Crystal  Space group  Theory  Enthalpy of formation [eV atom⁻¹]
AgNiCoF6  Cccm  r2SCAN+U  -1.96